## amorphous TiO2 with 4.1 OH per nm², reaction O-H* + Hf(NMe2)4 → O-Hf(NMe2)3* + HNMe2 (Hf(NMe2)4 = tetrakis(dimethylamido)hafnium) at a full inhibitor layer of aniline (bound by aniline + OH* → C6H6N* + H2O; 2.7 per nm²), less one molecule per cell,, 1.46 nm² cell, gas at 10 Pa
transition-state theory on HSE06-D3(BJ)//r2SCAN+rVV10 results
remark: not checked against measurements; from a constrained structure, not a true saddle; one patch of a glass that a learned potential made; the separated products may be too high; with estimated vibrations
log₁₀ of the net reaction rate per surface site (s⁻¹) at 150 °C, side reactions ignored: 4.1
log₁₀ of the net reaction rate per surface site (s⁻¹) at 250 °C, side reactions ignored: 4.1
log₁₀ of the net reaction rate per surface site (s⁻¹) at 350 °C, side reactions ignored: 4.0

## clean W(110) surface, reaction [C3H7O]* + Hf(NMe2)4 → NMe2* + [C3H7O]Hf(NMe2)3 (Hf(NMe2)4 = tetrakis(dimethylamido)hafnium) at a full inhibitor layer of isopropanol (bound by iPrOH → C3H7O* + ½ H2; 4.0 per nm²), less one molecule per cell,, 1.48 nm² supercell, gas pressure 10 Pa
transition-state theory on rev-vdW-DF2//r2SCAN+rVV10 results
remark: not checked against measurements; from a constrained structure, not a true saddle; with estimated vibrations
log₁₀ of the net reaction rate per surface site (s⁻¹) at 150 °C, side reactions ignored: -17.2
log₁₀ of the net reaction rate per surface site (s⁻¹) at 250 °C, side reactions ignored: -15.2
log₁₀ of the net reaction rate per surface site (s⁻¹) at 350 °C, side reactions ignored: -13.8

## amorphous Ta2O5 with 4.7 OH per 100 Å² of surface, reaction O-H* + MoCl5 → O-MoCl4* + HCl at a full inhibitor layer of (dimethylamino)trimethylsilane (bound by SiMe3(NMe2) + H* → SiC3H9* + C2H7N; 3.9 per nm²), 1.27 nm² supercell, gas pressure 10 Pa
transition-state theory on r2SCAN+rVV10 results
remark: not checked against measurements; a surface atom is drawn up, over an unknown barrier; from a constrained structure, not a true saddle; one patch of a glass that a learned potential made; the final products' energy is unknown; the slab has a lower form; with estimated vibrations
log₁₀ of the net reaction rate per surface site (s⁻¹) at 250 °C, side reactions ignored: -36.1
log₁₀ of the net reaction rate per surface site (s⁻¹) at 400 °C, side reactions ignored: -28.2
log₁₀ of the net reaction rate per surface site (s⁻¹) at 550 °C, side reactions ignored: -23.1

## bare Ru(0001), reaction MoO2Cl2 → MoO2Cl* + Cl* at a full inhibitor layer of acetic acid (bound by AcOH → C2H3O2* + ½ H2; 7.6 per nm²), 1.57 nm² cell, gas at 10 Pa
transition-state theory on rev-vdW-DF2//r2SCAN+rVV10 results
remark: not checked against measurements; the adsorbed precursor is ionized, so this holds only at about one per cell; the inhibitors move aside, over an unknown barrier; the product can fall back, so it assumes a further step that takes 1 s; with estimated vibrations
log₁₀ of the net reaction rate per surface site (s⁻¹) at 250 °C, side reactions ignored: -17.7
log₁₀ of the net reaction rate per surface site (s⁻¹) at 400 °C, side reactions ignored: -16.8
log₁₀ of the net reaction rate per surface site (s⁻¹) at 550 °C, side reactions ignored: -16.2

## clean TiN(100) surface, reaction [C6H5N]H* + Hf(NMe2)4 → [C6H5N]Hf(NMe2)3* + HNMe2 (Hf(NMe2)4 = tetrakis(dimethylamido)hafnium) at a full inhibitor layer of aniline (bound by aniline → C6H6N* + ½ H2; 4.5 per nm²), less one molecule per cell,, 1.78 nm² supercell, gas pressure 10 Pa
transition-state theory on rev-vdW-DF2//r2SCAN+rVV10 results
remark: not checked against measurements; from a constrained structure, not a true saddle; with estimated vibrations
log₁₀ of the net reaction rate per surface site (s⁻¹) at 150 °C, side reactions ignored: -19.8
log₁₀ of the net reaction rate per surface site (s⁻¹) at 250 °C, side reactions ignored: -17.1
log₁₀ of the net reaction rate per surface site (s⁻¹) at 350 °C, side reactions ignored: -15.5

## amorphous Si3N4 with 4.3 × 10¹⁴ F/cm² and 4.3 × 10¹⁴ NH/cm², reaction N-H* + Hf(NMe2)4 → N-Hf(NMe2)3* + HNMe2 (Hf(NMe2)4 = tetrakis(dimethylamido)hafnium), 1.16 nm² supercell, gas pressure 10 Pa
transition-state theory on HSE06-D3(BJ)//r2SCAN+rVV10 results
remark: r2SCAN+rVV10 missed its lab check on sticking probabilities; crowded by its periodic images; its edge-sharing tetrahedra may be unusually reactive; one patch of a glass that a learned potential made; the slab has a lower form; with estimated vibrations
log₁₀ of the net reaction rate per surface site (s⁻¹) at 150 °C, side reactions ignored: 4.0
log₁₀ of the net reaction rate per surface site (s⁻¹) at 250 °C, side reactions ignored: 2.4
log₁₀ of the net reaction rate per surface site (s⁻¹) at 350 °C, side reactions ignored: 1.1
log₁₀ of the net reaction rate per surface site (s⁻¹) at 450 °C, side reactions ignored: 0.1

## H-passivated Ge(100)-2×1 with each dimer atom bonded to one H, reaction BuSH → SBu* + H* (by S-H scission; BuSH = butanethiol), 1.28 nm² supercell, gas pressure 10 Pa
transition-state theory on optB88-vdW//r2SCAN+rVV10 results
remark: r2SCAN+rVV10 missed its lab check on sticking probabilities; the product can fall back, so it assumes a further step that takes 1 s
log₁₀ of the net reaction rate per surface site (s⁻¹) at 150 °C, side reactions ignored: -8.8
log₁₀ of the net reaction rate per surface site (s⁻¹) at 250 °C, side reactions ignored: -8.9
log₁₀ of the net reaction rate per surface site (s⁻¹) at 350 °C, side reactions ignored: -9.6
log₁₀ of the net reaction rate per surface site (s⁻¹) at 450 °C, side reactions ignored: -10.2

## amorphous Al2O3 with 7.2 OH per 100 Å² of surface, reaction C5H10F3OSi* + H* → C5H11F3OSi at a full inhibitor layer of (dimethylamino)dimethyl(3,3,3-trifluoropropyl)silane (bound by SiMe2(C2H4CF3)(NMe2) + H* → SiC5H10F3* + C2H7N; 1.8 per nm²), supercell area of 1.11 nm²
transition-state theory on optB88-vdW//r2SCAN+rVV10 results
remark: r2SCAN+rVV10 missed its lab check on layers' densities and losses; one patch of a glass that a learned potential made; the slab has a lower form
log₁₀ of the net reaction rate per surface site (s⁻¹) at 150 °C, side reactions ignored: -12.9
log₁₀ of the net reaction rate per surface site (s⁻¹) at 250 °C, side reactions ignored: -6.8
log₁₀ of the net reaction rate per surface site (s⁻¹) at 350 °C, side reactions ignored: -2.6
log₁₀ of the net reaction rate per surface site (s⁻¹) at 450 °C, side reactions ignored: 0.4